At the HSE06 level, an Al$_\text{C}$ center in 4H-carborundum (P6$_{3}$mc, no. 186) (on the quasi-cubic site of C, net spin 1 μB at charge +2 and 2 μB at charge +1, in a metastable form at charge +1) (remark: the same atoms are lower as another defect; the spin is unsure; a lower electronic state was found; the carrier changes its orbital on the way; such barriers missed their lab check, and real ones can be far lower) shows an electron capture barrier from Marcus theory (initial charge state +2) of 0.43 eV and a Marcus barrier for hole capture in charge state +1 of 0.01 eV.
At the r2SCAN level, a S$_\text{O}$ center in monoclinic gallium sesquioxide (on the O site with 3 Ga neighbours at a mean 1.91 Å, net spin 0 μB at charge +2 and 1 μB at charge +1) (remark: one charge is never the lowest (negative U); one vibration describes it poorly; the host also self-traps holes; from an extrapolated curve; such barriers missed their lab check, and real ones can be far lower) shows a Marcus barrier for hole capture in charge state +1 of 0.20 eV.
According to r2SCAN, the V$_\text{O}$-V$_\text{O}$ complex in alpha-quartz silicon(IV) oxide (net spin 0 μB at charge 0 and 1 μB at charge -1, in a metastable form at charge 0) (remark: from an extrapolated curve; such barriers missed their lab check, and real ones can be far lower) has an electron capture barrier from Marcus theory (initial charge state 0) of 0.07 eV.
According to DD-r2SCAN, the V$_\text{Ge}$-B$_\text{Ge}$ complex in zinc blende SiGe (F-43m, no. 216) (an ordered alloy, net spin 1 μB at charge 0 and 0 μB at charge -1) (remark: the same atoms are lower as another defect; the spin is unsure; a lower electronic state was found; other motions may carry the capture; from an extrapolated curve; such barriers missed their lab check, and real ones can be far lower) has an electron capture barrier from Marcus theory (initial charge state 0) of 0.12 eV.
According to r2SCAN, a Ge$_\text{Al}$ center in cubic aluminium arsenide (net spin 0 μB at charge +1 and 1 μB at charge 0) (remark: such barriers missed their lab check, and real ones can be far lower) has an electron capture barrier from Marcus theory (initial charge state +1) of 0.00 eV, a classical h⁺ capture barrier (CCD curve crossing, q$_{initial}$ = 0) of 2.48 eV and a Marcus barrier for hole capture in charge state 0 of 2.37 eV.
According to r2SCAN, Zn on Y's site in cubic Y2O3 (Ia-3) (on the Y site with 6 O neighbours at a mean 2.28 Å, net spin 0 μB at charge -1 and 1 μB at charge -2) (remark: it has rearranged away from the named sites; one charge is never the lowest (negative U); one vibration describes it poorly; one charge would lose its carrier to a band; the host also self-traps holes; from an extrapolated curve; such barriers missed their lab check, and real ones can be far lower) has a Marcus barrier for hole capture in charge state -2 of 1.31 eV.
According to r2SCAN, a Cu$_\text{Hf}$ center in hafnium(IV) silicate (I4$_{1}$/amd, no. 141) (net spin 2 μB at charge -1 and 1 μB at charge -2) (remark: such barriers missed their lab check, and real ones can be far lower) has a Marcus barrier for hole capture in charge state -2 of 0.05 eV.
According to HISS, a N$_\text{i}$ center in hafnium zirconate (Pc, no. 7) (net spin 0 μB at charge +3 and 1 μB at charge +2, in a metastable form at charge +3) (remark: other motions may carry the capture; such barriers missed their lab check, and real ones can be far lower) has an electron capture barrier from Marcus theory (initial charge state +3) of 1.87 eV.
At the DD-r2SCAN level, C on O's site next to a vacancy of O in monoclinic HfO2 (P21/c) (on the O site with 4 Hf neighbours at a mean 2.20 Å and the O site with 3 Hf neighbours at a mean 2.08 Å, net spin 0 μB at charge +2 and 1 μB at charge +1, in a metastable form at charge +1) (remark: it has rearranged away from the named sites; one charge is never the lowest (negative U); one vibration describes it poorly; such barriers missed their lab check, and real ones can be far lower) shows an electron capture barrier from Marcus theory (initial charge state +2) of 0.02 eV.
At the DD-r2SCAN level, a Co$_\text{La}$ center in hexagonal lanthanum sesquioxide (P-3m1, no. 164) (net spin 3 μB at charge -1 and 2 μB at charge -2, in a metastable form at charge -2) (remark: it has rearranged away from the named sites; the carrier changes its orbital on the way; a real capture probably passes through an excited state; one vibration describes it poorly; the host also self-traps holes; from an extrapolated curve; such barriers missed their lab check, and real ones can be far lower) shows a Marcus barrier for hole capture in charge state -2 of 1.61 eV.
At the r2SCAN level, the Co$_\text{i}$-Zn$_\text{Si}$ complex in diamond cubic elemental silicon (net spin 1 μB at charge 0 and 2 μB at charge -1) (remark: the spin is unsure; such barriers missed their lab check, and real ones can be far lower) shows an electron capture barrier from Marcus theory (initial charge state 0) of 1.14 eV.
According to DD-r2SCAN, the V$_\text{In}$-Mg$_\text{In}$ complex in bixbyite diindium trioxide (on the In site with 6 O neighbours at a mean 2.18 Å and the In site with 6 O neighbours at a mean 2.19 Å, net spin 3 μB at charge +1 and 2 μB at charge 0) (remark: the same atoms are lower as another defect; the carrier changes its orbital on the way; the host also self-traps holes; such barriers missed their lab check, and real ones can be far lower) has a Marcus barrier for hole capture in charge state 0 of 0.01 eV.
According to HSE06, Ru on Cd's site in zinc-blende CdTe (F-43m) (net spin 3 μB at charge +1 and 4 μB at charge 0, in a metastable form at charge +1) (remark: a lower electronic state was found; from an extrapolated curve; such barriers missed their lab check, and real ones can be far lower) has an electron capture barrier from Marcus theory (initial charge state +1) of 1.17 eV, a classical h⁺ capture barrier (CCD curve crossing, q$_{initial}$ = 0) of 0.01 eV and a Marcus barrier for hole capture in charge state 0 of 0.01 eV.
At the HISS level, the V$_\text{N}$-Si$_\text{Al}$ complex in 2H-aluminium nitride (net spin 0 μB at charge 0 and 1 μB at charge -1) (remark: such barriers missed their lab check, and real ones can be far lower) shows an electron capture barrier from Marcus theory (initial charge state 0) of 0.05 eV.
At the HSE06 level, a vanadium substitutional on Ti in anatase titanium(IV) oxide (I4$_{1}$/amd, no. 141) (net spin 1 μB at charge 0 and 2 μB at charge -1) (remark: the host also self-traps holes; such barriers missed their lab check, and real ones can be far lower) shows a Marcus barrier for hole capture in charge state -1 of 1.00 eV.
According to r2SCAN, Os on Ga's site in zinc-blende GaP (F-43m) (net spin 1 μB at charge 0 and 2 μB at charge -1) (remark: the spin is unsure; such barriers missed their lab check, and real ones can be far lower) has an electron capture barrier from Marcus theory (initial charge state 0) of 0.25 eV and a Marcus barrier for hole capture in charge state -1 of 2.04 eV.